Crystal, Symmetry, Case, Functional, Remark, Result
trigonal Rb2LiCrBr6, No. 164, "potassium replacing rubidium, 1-in-6 replacement", PBEsol+DMFT, -, largest paramagnetic-state d-shell local moment at long times 3.162 μ_B; highest instantaneous on-site magnetic moment of the d electrons 3.333 μ_B
monoclinic MnAuO3, No. 11, "(100) slab, 13.3 Å thick", HISS, not the ground state; doubtful: it includes the strain energy of another functional's geometry, surface energy 2.20 J m-2
LaIrZn, Pnma, "(010) surface, 8.3 Å film", HSE06 hybrid DFT, -, calculated band gap E_g 0.00 eV
tetragonal Al8Si, No. 139, "(101) slab, 14.4 Å thick", r2SCAN meta-GGA, -, surface energy 1.09 J m-2